antipolar o-Hf₀.₅Zr₀.₅O₂ (Pbca) with 6.25% of cation sites occupied by Sr and 6.25% by W, zero pressure, one Hf₁₄Zr₁₄Sr₂W₂O₆₄ SQS by r2SCAN+rVV10 => average effective coordination number of W 6.6, average bond distance of W to its bonded neighbors 1.982 angstrom, average effective coordination number of O 3.3, average bond distance of O to its bonded neighbors 2.125 angstrom